First-principles data

When Ba2SiOSe3 (No. 11) is calculated with hybrid DFT (HSE06), the ΔEf is -1.95 eV per atom.

We ran SevenNet-l3i5 (machine-learned potential) on Ba6SnO8 (No. 225) and found that its lowest optical phonon frequency at Γ (imaginary shown as negative) is 41.23 1/cm.

We ran PBE+U on Ca2MnGe2O7 (No. 113) and found that its V/N is 14.7 A^3/atom.

We ran DFT (r2SCAN) on YNi4SnAl2 (No. 166) and found that its V/N is 15.6 A^3/atom.